{"compound": "4H-SiC", "space_group": "P63mc", "system": "interstitial W, 4H polytype, charge +3, spin 1/2, about Cs symmetry, nucleus: W with 6 C at 1.98 to 2.48 Å and 5 Si at 2.25 to 2.50 Å, part of the defect and with the most spin", "method": "HSE06", "remark": "transition-metal guests' couplings missed their lab check; much of the isotropic part may be the PAW potential's error; the PAW potential made test molecules' isotropic parts too large; the orbital term is left out, and may be large; the isotropic part lacks core polarization; in a test radical the isotropic part was over 25% off the all-electron value", "tungsten-183 principal hyperfine parameter of least magnitude [MHz]": -62.5, "tungsten-183 principal hyperfine parameter (middle by magnitude) [MHz]": -63.2, "A(¹⁸³W) principal value (largest in magnitude) [MHz]": -113}
{"compound": "rutile (TiO2)", "system": "W incorporated on the Ti sublattice, charge +1, spin 1/2, about D2h symmetry, nucleus: W with 6 O at 1.91 to 1.98 Å, part of the defect and with the most spin", "method": "HSE06", "remark": "transition-metal guests' couplings missed their lab check; much of the isotropic part may be the PAW potential's error; the PAW potential made test molecules' isotropic parts too large; the orbital term is left out, and may be large; the isotropic part lacks core polarization; in a test radical the isotropic part was over 25% off the all-electron value", "tungsten-183 principal hyperfine parameter of least magnitude [MHz]": -72.8, "tungsten-183 principal hyperfine parameter (middle by magnitude) [MHz]": -79.4, "A(¹⁸³W) principal value (largest in magnitude) [MHz]": -167}